DFT results

According to rVV10, a neutral Hf antisite on the vanadium site (Hf_V) in HfVS4 [P-3m1] (36-atom host supercell) (remark: doubtful: the cells may differ in a second way, such as a distortion that only some of them made, so their differences needn't come from the stated change) has a largest shift of a host atom of 0.148 Å.
According to r²SCAN-L, a neutral Ca monovacancy (V_Ca) in CaMgRh2Ge2 [C2/m] (vs. pure elements, 24 atoms/cell) (remark: doubtful: it includes the strain energy of another functional's geometry) has a formation energy of 3.25 eV.